Simulation summary

monolayer of NbOBr2 isostructural with NbOI2, subjected to +1% biaxial strain, after structural optimization of a polar input geometry
functional: GGA-PBEsol
remark: not checked against measurements
2D stress along the metal-oxygen chain axis (positive if tensile): 1.05 N/m
2D stress along the halogen-bridged axis (positive if tensile): 0.71 N/m